Relaxed structures from a DFT study of interstitial O near the interface of amorphous HfO2 on amorphous Al2O3

They can include metastable forms and reference structures, such as a clean host or a free molecule. Learned potentials proposed many of the starting structures, and made any amorphous part.

A periodic cell (Al52Hf40O159, charge +2), relaxed in r2SCAN:
251
Lattice="11 0 0 0 11 0 0 0 23.3476" pbc="T T T"
Al 7.823 5.74 0.054
Al 3.253 7.059 0.106
O 0.752 4.465 0.157
Hf 0.051 6.514 0.289
Hf 1.167 9.45 0.359
O 2.397 0.106 0.504
Hf 4.655 2.314 0.45
O 3.739 5.352 0.522
O 9.643 3.092 0.568
O 7.219 7.304 0.588
Hf 8.137 1.873 0.866
Hf 4.53 10 0.931
Hf 8.109 8.979 1.111
O 1.759 7.542 1.173
O 10.105 8.248 1.163
O 4.439 7.763 1.308
O 8.627 0.016 1.456
O 7.455 4.971 1.621
O 0.977 1.905 1.656
O 6.33 9.866 1.748
O 4.389 1.09 1.941
Hf 5.322 5.782 1.904
O 5.038 3.721 1.978
O 10.181 5.619 2.014
Hf 0.07 3.731 2.189
O 0.915 9.822 2.37
O 7.016 1.754 2.623
O 3.458 9.902 2.615
Hf 2.33 0.68 2.734
O 1.641 4.401 3.047
Hf 2.886 7.998 3.091
Hf 10.655 8.326 3.184
O 8.427 9.043 3.176
O 3.877 6.266 3.33
Hf 8.414 5.247 3.381
Hf 7.355 10.894 3.406
O 6.57 6.451 3.494
O 9.529 3.465 3.555
Hf 5.276 2.621 3.7
O 1.167 7.167 3.705
O 3.472 1.796 4.101
O 9.399 6.953 4.181
O 1.239 0.85 4.421
O 7.067 3.945 4.358
O 8.948 0.553 4.486
O 4.489 4.222 4.616
Hf 2.574 5.154 4.624
Hf 7.43 7.921 4.738
O 6.315 9.729 4.705
O 3.179 8.525 4.966
O 10.753 9.155 4.991
O 6.447 1.518 5.146
Hf 8.373 2.496 5.081
Hf 10.751 0.109 5.484
O 1.879 3.499 5.561
Hf 5.683 5.543 5.666
O 7.723 6.027 5.741
O 5.732 7.574 5.87
O 1.287 6.041 6.05
Hf 4.612 9.272 6.034
O 4.164 0.255 6.065
Hf 2.613 1.616 6.08
O 10.019 5.07 6.131
Hf 10.487 7.166 6.101
O 10.264 2.081 6.197
O 8.551 8.597 6.217
O 3.779 5.859 6.468
O 1.404 0.017 6.814
O 8.063 3.163 6.93
O 4.331 2.81 6.994
Hf 0.609 4.109 7.015
Hf 5.627 1.224 7.202
O 0.878 8.2 7.314
O 9.884 10.616 7.405
O 7.705 0.811 7.515
O 6.25 5.013 7.543
Hf 8.393 5.099 7.501
Hf 7.909 9.823 7.59
Hf 2.511 6.95 7.659
O 5.864 10.094 7.679
O 1.598 2.415 7.824
O 3.676 8.683 7.846
O 9.551 6.916 7.864
Hf 9.396 1.793 8.1
Hf 0.63 9.937 8.347
O 10.04 3.802 8.426
O 1.492 5.304 8.394
O 3.866 0.763 8.633
Hf 4.848 4.021 8.63
O 5.979 2.358 8.934
O 4.101 5.896 9.314
O 10.973 0.818 9.359
O 8.383 9.248 9.381
Hf 4.288 9.909 9.416
Hf 2.232 1.641 9.584
O 8.351 5.471 9.558
O 3.153 3.511 9.702
O 2.115 10.336 9.735
O 2.147 7.301 9.892
Hf 9.404 7.337 9.867
O 10.956 8.709 9.911
O 8.83 2.186 10.013
O 5.805 8.444 10.022
Hf 2.156 5.245 10.293
O 5.872 10.943 10.401
Hf 9.558 4.057 10.529
O 0.722 3.832 10.56
O 5.615 3.983 10.816
Hf 5.644 1.891 10.888
Hf 4.571 7.11 10.868
O 10.493 6.078 11.022
Hf 7.252 9.614 11.075
O 3.755 1.473 11.214
O 3.627 8.917 11.204
Hf 10.207 0.83 11.274
Hf 1.515 8.88 11.298
O 8.361 7.869 11.504
O 1.301 1.466 11.55
O 8.274 0.261 11.794
O 3.187 5.995 12.007
O 10.158 2.661 12.146
O 8.259 4.455 12.1
Al 6.513 4.734 12.092
O 6.138 6.479 12.062
O 0.01 10.134 12.11
Al 0.855 3.179 12.2
Al 2.762 1.241 12.686
O 6.52 2.079 12.719
Al 10.713 6.317 12.769
O 1.094 7.486 12.826
Al 7.475 7.339 12.979
O 6.817 9.098 13.01
O 0.604 4.805 13.086
O 2.167 10.495 13.228
O 2.268 2.972 13.284
Al 8.16 1.311 13.354
O 9.052 6.393 13.622
Al 2.692 6.697 13.588
O 4.264 0.707 13.657
O 9.82 0.678 13.777
O 6.572 4.554 13.895
Al 0.38 10.672 13.865
Al 8.368 4.522 13.992
O 3.553 8.233 14.001
Al 5.675 1.555 14.208
O 8.659 2.795 14.342
Al 3.608 10.069 14.266
O 4.364 5.849 14.5
O 7.043 0.463 14.564
Al 1.535 4.193 14.574
Al 6.855 9.694 14.68
O 0.932 1.257 14.806
O 6.753 7.323 14.758
Al 10.267 2.112 14.907
Al 4.898 7.516 14.982
Al 5.352 4.568 15.148
O 1.931 5.95 15.056
O 10.914 9.644 15.243
O 10.885 3.809 15.344
O 5.182 9.519 15.316
O 5.288 2.739 15.492
O 8.284 9.182 15.614
O 2.488 3.361 15.84
O 8.48 5.19 15.803
Al 8.277 7.286 15.832
O 3.151 10.929 15.809
Al 2.302 1.514 15.869
O 10.065 7.027 16.245
Al 9.386 10.428 16.34
O 9.8 1.232 16.391
Al 10.327 5.169 16.42
Al 0.104 8.434 16.509
O 4.251 7.309 16.66
Al 2.487 6.343 16.767
O 5.881 4.899 16.869
Al 4.379 10.341 17.004
O 1.641 7.897 17.237
Al 5.624 2.37 17.262
Al 7.64 4.707 17.297
O 0.926 5.295 17.319
O 7.385 7.199 17.429
O 5.451 0.669 17.516
O 7.387 2.874 17.474
Al 8.686 1.697 17.629
O 2.406 1.803 17.593
Al 2.176 3.675 17.6
O 10.339 9.628 17.641
O 8.111 0.048 17.679
Al 5.622 7.614 17.753
O 3.261 5.16 17.935
O 9.675 4.455 17.991
O 5.502 9.313 17.965
O 2.946 10.167 18.271
O 4.617 3.138 18.513
Al 4.983 4.969 18.47
Al 6.753 10.411 18.617
Al 2.113 8.713 18.738
Al 2.384 0.718 18.934
O 1.118 3.496 19.045
Al 0.161 5.048 19.029
O 7.619 5.204 19.023
O 5.359 6.626 19.149
O 9.37 2.127 19.25
Al 8.003 7.076 19.193
Al 10.601 10.338 19.232
O 0.672 0.737 19.385
O 9.713 6.993 19.5
O 7.57 8.989 19.478
Al 8.761 3.955 19.596
O 0.69 9.054 19.745
O 1.061 6.251 19.956
O 3.012 7.858 19.958
O 6.689 0.568 20.095
Al 0.197 2.371 20.058
O 2.796 1.94 20.303
Al 4.021 3.295 20.281
O 5.375 4.531 20.3
O 3.511 0.624 20.406
O 9.425 10.827 20.429
Al 0.001 7.587 20.489
Al 8.248 1.325 20.571
O 10.251 4.168 20.562
O 7.763 3.075 20.77
Al 2.633 6.206 20.754
O 5.021 9.811 20.751
O 7.336 7.026 20.933
Al 5.814 6.124 20.965
O 2.927 4.464 21.062
Al 5.206 0.644 21.165
Al 7.412 8.739 21.192
Al 3.966 8.498 21.275
O 5.022 2.419 21.456
Al 6.39 3.57 21.686
O 4.325 6.82 21.713
O 0.341 2.349 21.869
O 5.751 9.117 21.879
O 0.094 8.058 22.199
Al 9.538 10.72 22.191
O 8.479 1.104 22.326
Al 10.361 3.854 22.425
O 6.479 5.169 22.409
O 1.938 6.287 22.413
O 8.456 9.354 22.446
O 9.458 5.517 22.717
O 3.104 8.891 22.768
O 5.092 0.414 22.911
Al 2.482 4.491 22.87
O 0.093 10.949 22.9
Al 1.297 1.496 23.247
O 2.776 2.73 23.181
O 6.6 2.743 23.297

A periodic cell (Al52Hf40O159, charge +1, net moment 1 μB), relaxed in r2SCAN:
251
Lattice="11 0 0 0 11 0 0 0 23.3476" pbc="T T T"
Al 7.793 5.705 0.019
Al 3.278 7.104 0.131
O 0.763 4.495 0.16
Hf 0.044 6.528 0.267
Hf 1.174 9.472 0.368
O 2.414 0.126 0.525
Hf 4.694 2.278 0.47
O 9.665 3.07 0.534
O 3.757 5.404 0.561
O 7.134 7.241 0.626
Hf 8.158 1.843 0.83
Hf 4.493 9.981 1.041
O 10.047 8.223 1.146
Hf 8.057 8.931 1.091
O 1.728 7.564 1.208
O 4.425 7.784 1.403
O 8.592 10.975 1.455
O 7.463 4.944 1.609
O 0.997 1.929 1.68
O 6.309 9.811 1.806
Hf 5.348 5.793 1.909
O 4.391 1.09 2.001
O 5.051 3.715 1.974
O 10.178 5.624 2.011
Hf 0.072 3.755 2.174
O 0.851 9.86 2.351
O 7.028 1.74 2.604
O 3.402 9.908 2.706
Hf 2.325 0.712 2.774
O 1.636 4.41 3.063
Hf 2.87 7.969 3.14
Hf 10.628 8.346 3.16
O 8.431 9.026 3.169
Hf 8.425 5.245 3.361
O 3.883 6.25 3.365
Hf 7.375 10.883 3.39
O 9.54 3.465 3.545
O 6.584 6.442 3.502
Hf 5.286 2.607 3.694
O 1.132 7.191 3.735
O 3.465 1.819 4.13
O 9.401 6.952 4.18
O 7.081 3.942 4.348
O 1.242 0.851 4.448
O 8.959 0.55 4.484
O 4.512 4.205 4.626
Hf 2.602 5.115 4.641
Hf 7.447 7.918 4.744
O 6.333 9.729 4.715
O 3.184 8.472 5.021
O 10.745 9.159 4.985
O 6.455 1.524 5.147
Hf 8.387 2.496 5.075
Hf 10.752 0.104 5.499
O 1.877 3.483 5.576
Hf 5.706 5.535 5.663
O 7.738 6.025 5.744
O 5.742 7.564 5.871
Hf 4.631 9.27 6.04
O 4.171 0.247 6.059
Hf 2.621 1.611 6.114
O 10.049 5.077 6.122
O 1.328 6.035 6.056
Hf 10.535 7.17 6.082
O 10.267 2.075 6.195
O 8.557 8.599 6.224
O 3.809 5.811 6.507
O 1.408 0.013 6.83
O 8.082 3.172 6.92
O 4.327 2.804 6.984
Hf 0.623 4.124 7.03
Hf 5.636 1.227 7.194
O 0.91 8.204 7.313
O 9.891 10.615 7.414
O 7.716 0.819 7.511
O 6.275 5.01 7.54
Hf 8.418 5.109 7.493
Hf 7.915 9.829 7.589
Hf 2.548 6.951 7.668
O 5.872 10.105 7.676
O 1.588 2.423 7.837
O 9.589 6.922 7.852
O 3.699 8.689 7.856
Hf 9.408 1.796 8.1
O 10.051 3.808 8.422
O 1.484 5.335 8.411
Hf 0.635 9.93 8.365
O 3.852 0.778 8.624
Hf 4.845 4.04 8.607
O 5.978 2.369 8.913
O 4.101 5.908 9.299
O 10.974 0.82 9.368
O 8.388 9.245 9.377
Hf 4.281 9.931 9.424
O 8.365 5.489 9.543
Hf 2.212 1.653 9.601
O 3.161 3.521 9.689
O 2.116 10.348 9.742
O 2.199 7.318 9.918
Hf 9.416 7.338 9.863
O 10.977 8.693 9.918
O 8.835 2.195 10.005
O 5.797 8.461 10.014
Hf 2.164 5.247 10.303
O 5.867 10.959 10.39
Hf 9.567 4.065 10.527
O 0.751 3.811 10.551
O 5.608 3.999 10.784
Hf 5.621 1.909 10.866
Hf 4.548 7.134 10.859
O 10.514 6.067 11.01
Hf 7.244 9.616 11.069
O 3.735 1.483 11.209
O 3.636 8.953 11.223
Hf 10.186 0.849 11.289
Hf 1.52 8.897 11.334
O 8.368 7.879 11.5
O 1.288 1.464 11.566
O 8.244 0.281 11.771
O 3.206 5.981 12.008
O 6.135 6.497 12.032
O 10.16 2.698 12.128
O 8.241 4.449 12.06
Al 6.504 4.751 12.062
O 10.985 10.131 12.098
Al 0.867 3.186 12.21
Al 2.751 1.233 12.691
O 6.487 2.103 12.692
Al 10.733 6.303 12.765
O 1.109 7.477 12.821
Al 7.474 7.339 12.974
O 6.813 9.104 13
O 0.637 4.8 13.079
O 2.142 10.479 13.203
Al 8.13 1.342 13.33
O 2.269 2.953 13.308
O 4.258 0.678 13.628
O 9.06 6.356 13.574
Al 2.733 6.665 13.607
O 9.812 0.722 13.702
O 6.565 4.589 13.863
Al 0.349 10.684 13.853
Al 8.359 4.553 13.976
O 3.555 8.233 13.993
Al 5.639 1.571 14.18
Al 3.591 10.053 14.248
O 8.636 2.822 14.306
O 7.021 0.492 14.529
O 4.36 5.882 14.494
Al 1.528 4.168 14.62
O 6.745 7.314 14.743
Al 6.838 9.727 14.664
O 0.892 1.254 14.8
Al 10.237 2.142 14.889
O 1.929 5.923 15.05
Al 4.896 7.546 15.012
Al 5.362 4.611 15.132
O 10.862 9.665 15.222
O 10.856 3.838 15.332
O 5.184 9.528 15.318
O 5.231 2.789 15.413
O 8.244 9.19 15.597
O 8.432 5.215 15.796
O 3.105 10.881 15.766
Al 2.244 1.45 15.892
O 2.466 3.308 15.892
Al 8.22 7.312 15.865
O 9.993 7.096 16.204
O 9.714 1.236 16.322
Al 9.356 10.434 16.318
Al 10.27 5.212 16.413
Al 0.074 8.468 16.509
O 4.282 7.368 16.678
Al 2.329 6.337 16.782
O 5.849 4.898 16.88
Al 4.354 10.336 16.995
Al 5.535 2.404 17.179
O 1.645 7.975 17.191
Al 7.635 4.695 17.326
O 0.766 5.552 17.319
O 5.348 0.724 17.421
O 7.277 2.875 17.374
Al 8.562 1.686 17.542
O 7.358 7.175 17.467
O 8.038 0.015 17.561
O 2.44 1.673 17.599
O 10.33 9.684 17.633
Al 2.517 3.5 17.694
Al 5.609 7.627 17.804
O 9.628 4.434 17.943
O 3.212 5.224 17.878
O 5.502 9.343 18.045
O 2.934 10.154 18.218
O 4.39 3.173 18.401
Al 4.904 4.983 18.45
Al 6.867 10.311 18.629
Al 2.138 8.706 18.734
O 1.193 3.612 18.904
Al 2.492 0.69 19.021
Al 0.173 5.107 18.987
O 9.184 2.088 19.117
O 7.64 5.153 19.074
O 5.322 6.584 19.169
Al 8.037 7.014 19.236
Al 10.665 10.393 19.218
O 0.736 0.759 19.408
O 7.693 8.92 19.442
O 9.756 6.89 19.51
Al 8.853 3.871 19.577
O 0.69 9.04 19.706
O 1.127 6.28 19.968
O 3.087 7.903 19.975
O 6.823 0.466 20.073
O 4.099 0.135 20.16
O 2.657 2.017 20.244
Al 0.878 2.421 20.182
O 5.359 4.424 20.258
Al 3.964 3.184 20.358
O 9.487 10.806 20.432
Al 8.361 1.318 20.526
O 10.346 4.165 20.536
Al 0.022 7.587 20.471
Al 2.685 6.267 20.791
O 3.212 10.339 20.776
O 7.887 3.068 20.865
O 7.266 7.043 20.949
Al 5.783 6.071 20.952
O 2.989 4.507 21.128
Al 7.264 8.774 21.138
Al 5.551 0.383 21.324
Al 4.043 8.652 21.294
O 5.099 2.232 21.387
O 5.633 9.447 21.376
Al 6.409 3.493 21.63
O 4.38 6.912 21.753
O 0.46 2.387 21.931
O 0.088 8.082 22.188
Al 9.525 10.642 22.18
O 8.454 1.03 22.316
Al 10.377 3.855 22.378
O 6.461 5.103 22.369
O 1.964 6.333 22.443
O 8.34 9.335 22.428
O 9.45 5.519 22.714
Al 2.513 4.533 22.911
O 3.164 8.889 22.872
O 0.069 10.943 22.922
O 5.173 0.36 23.036
O 2.837 2.766 23.22
Al 1.337 1.521 23.289
O 6.609 2.719 23.287

A periodic cell (Al52Hf40O159, charge -1, net moment 1 μB), relaxed in r2SCAN:
251
Lattice="11 0 0 0 11 0 0 0 23.3476" pbc="T T T"
O 0.786 4.505 0.146
Al 3.335 7.128 0.055
Hf 0.077 6.545 0.225
Hf 4.739 2.251 0.396
Hf 1.236 9.479 0.373
O 9.713 3.104 0.536
O 2.454 0.149 0.56
O 3.776 5.426 0.551
O 7.159 7.272 0.607
Hf 8.236 1.843 0.837
Hf 4.544 10.007 0.956
O 10.101 8.241 1.137
Hf 8.105 8.944 1.091
O 1.758 7.567 1.198
O 4.458 7.799 1.355
O 8.646 10.977 1.505
O 7.511 4.979 1.566
O 1.015 1.922 1.684
O 6.353 9.837 1.772
Hf 5.377 5.79 1.87
O 4.465 1.105 1.978
O 5.101 3.73 1.954
O 10.242 5.666 2.024
Hf 0.115 3.767 2.147
O 0.924 9.815 2.382
O 7.112 1.757 2.652
O 3.473 9.922 2.651
Hf 2.386 0.708 2.761
O 1.689 4.387 3.05
Hf 2.936 7.988 3.076
Hf 10.709 8.252 3.139
O 8.462 8.997 3.166
Hf 8.455 5.244 3.312
O 3.94 6.265 3.346
Hf 7.419 10.873 3.371
O 9.574 3.466 3.513
O 6.631 6.443 3.488
Hf 5.321 2.621 3.666
O 1.237 7.127 3.727
O 3.514 1.81 4.126
O 9.433 6.927 4.195
O 7.124 3.961 4.334
O 1.289 0.839 4.449
O 8.985 0.531 4.501
O 4.532 4.209 4.625
Hf 2.613 5.165 4.615
Hf 7.47 7.911 4.736
O 6.375 9.735 4.721
Hf 8.408 2.492 5.049
O 3.224 8.541 4.957
O 10.795 9.119 4.953
O 6.47 1.558 5.176
Hf 10.794 0.07 5.476
O 1.93 3.506 5.581
Hf 5.71 5.538 5.673
O 7.737 6.048 5.79
O 5.76 7.577 5.861
Hf 4.651 9.278 6.029
O 4.199 0.261 6.079
Hf 2.647 1.617 6.117
O 10.05 5.064 6.125
O 1.316 6.036 6.059
Hf 10.52 7.165 6.096
O 10.299 2.063 6.176
O 8.599 8.594 6.216
O 3.804 5.893 6.444
O 1.428 0.002 6.835
O 8.106 3.155 6.908
O 4.358 2.804 7.036
Hf 0.642 4.12 7.014
Hf 5.666 1.23 7.218
O 0.912 8.2 7.319
O 9.917 10.602 7.396
O 7.748 0.808 7.528
O 6.262 4.971 7.542
Hf 8.419 5.088 7.49
Hf 7.933 9.822 7.578
Hf 2.548 6.954 7.661
O 5.895 10.107 7.686
O 1.593 2.413 7.84
O 3.701 8.693 7.837
O 9.592 6.907 7.863
Hf 9.451 1.78 8.083
O 10.073 3.798 8.415
O 1.502 5.326 8.405
Hf 0.645 9.928 8.377
O 3.833 0.764 8.639
Hf 4.908 3.975 8.694
O 5.999 2.291 8.996
O 4.137 5.864 9.315
O 10.978 0.797 9.379
O 8.396 9.239 9.37
Hf 4.263 9.926 9.431
O 8.365 5.47 9.537
Hf 2.208 1.646 9.623
O 3.173 3.498 9.699
O 2.113 10.337 9.761
O 2.258 7.308 9.915
Hf 9.429 7.324 9.866
O 10.998 8.663 9.921
O 8.873 2.179 9.992
O 5.784 8.446 10.001
Hf 2.189 5.227 10.293
O 5.817 10.921 10.44
O 0.779 3.791 10.548
Hf 9.585 4.051 10.514
O 5.615 3.94 10.829
Hf 4.52 7.138 10.857
Hf 5.628 1.852 11.013
O 10.525 6.04 10.999
Hf 7.235 9.596 11.06
O 3.631 8.958 11.246
Hf 10.143 0.867 11.314
O 3.721 1.47 11.259
Hf 1.509 8.911 11.377
O 8.368 7.85 11.484
O 1.272 1.452 11.584
O 8.178 0.309 11.752
O 8.244 4.413 12.03
O 3.2 5.944 12.009
O 6.132 6.497 11.994
O 10.164 2.722 12.123
Al 6.519 4.76 12.052
O 10.928 10.114 12.087
Al 0.87 3.181 12.217
Al 2.732 1.219 12.741
Al 10.739 6.27 12.76
O 1.096 7.45 12.818
O 6.375 2.017 12.859
Al 7.475 7.308 12.968
O 6.846 9.074 12.983
O 0.64 4.779 13.093
O 2.084 10.435 13.158
O 2.234 2.92 13.348
Al 8.03 1.316 13.37
O 9.07 6.324 13.549
Al 2.728 6.598 13.627
O 4.167 0.648 13.736
O 9.783 0.736 13.654
O 6.619 4.698 13.835
Al 0.296 10.666 13.855
Al 8.383 4.538 13.964
O 3.467 8.194 13.997
Al 3.499 9.997 14.249
O 8.599 2.804 14.304
Al 5.542 1.4 14.549
O 4.365 5.927 14.471
O 7.058 0.388 14.569
Al 1.509 4.073 14.667
O 6.749 7.334 14.745
Al 6.832 9.636 14.672
O 0.841 1.198 14.85
Al 10.191 2.108 14.895
Al 4.856 7.583 15.023
Al 5.425 4.716 15.104
O 1.939 5.82 15.072
O 5.139 9.476 15.225
O 10.796 9.634 15.197
O 5.215 2.986 15.334
O 10.807 3.807 15.323
O 8.223 9.151 15.657
O 8.419 5.206 15.796
O 2.915 10.68 15.776
Al 8.219 7.285 15.893
Al 2.169 1.298 16.021
O 2.364 3.172 15.973
O 9.998 7.069 16.193
O 9.626 1.214 16.323
Al 10.235 5.173 16.427
Al 9.275 10.421 16.375
O 5.215 0.856 16.495
Al 0.052 8.467 16.495
O 4.348 7.392 16.706
Al 2.233 6.241 16.81
O 5.874 4.953 16.881
Al 4.343 10.342 16.929
Al 5.472 2.48 17.06
O 1.617 7.91 17.144
Al 7.637 4.678 17.347
O 7.22 2.854 17.384
O 0.707 5.483 17.357
O 7.398 7.161 17.495
O 7.97 0.022 17.639
Al 8.515 1.681 17.584
O 10.336 9.706 17.631
O 2.53 1.532 17.71
Al 2.544 3.365 17.757
Al 5.67 7.703 17.807
O 9.568 4.36 17.924
O 3.188 5.189 17.888
O 5.642 9.452 17.902
O 3.034 10.037 18.195
O 4.418 3.183 18.355
Al 4.907 5.038 18.43
Al 2.17 8.649 18.669
Al 6.927 10.265 18.807
O 1.173 3.52 18.93
Al 0.169 5.024 19.035
O 9.175 2.064 19.146
O 7.636 5.131 19.098
Al 2.844 0.535 19.237
O 5.37 6.645 19.169
Al 10.775 10.378 19.222
O 4.719 0.59 19.32
Al 8.031 6.967 19.283
O 0.933 0.629 19.5
O 9.753 6.859 19.499
O 7.702 8.835 19.504
Al 8.835 3.846 19.596
O 0.719 8.96 19.642
O 3.073 7.858 19.935
O 1.125 6.218 19.981
Al 1.029 2.273 20.184
O 5.363 4.466 20.219
O 6.937 0.356 20.27
O 2.761 2.027 20.312
Al 4.009 3.217 20.367
Al 0.032 7.548 20.437
O 9.57 10.778 20.416
O 10.287 4.231 20.547
Al 8.399 1.292 20.593
Al 2.695 6.28 20.787
O 3.502 10.538 20.772
O 7.891 3.05 20.896
Al 5.75 6.105 20.967
O 7.298 6.995 21.036
Al 5.229 0.34 21.084
O 3.016 4.528 21.137
Al 7.261 8.749 21.21
Al 3.96 8.809 21.178
O 5.636 9.363 21.371
O 5.081 2.319 21.47
Al 6.428 3.49 21.661
O 4.346 6.954 21.74
O 0.496 2.399 21.907
O 0.09 8.086 22.152
Al 9.62 10.607 22.152
Al 10.406 3.859 22.349
O 8.654 1.055 22.36
O 6.405 5.097 22.403
O 1.967 6.345 22.441
O 8.394 9.345 22.441
O 9.468 5.537 22.721
O 3.146 8.923 22.842
O 5.152 0.364 22.936
Al 2.54 4.541 22.907
O 0.147 10.94 22.916
Al 1.378 1.533 23.282
O 6.684 2.7 23.315
O 2.852 2.782 23.252
Al 7.795 5.749 23.303
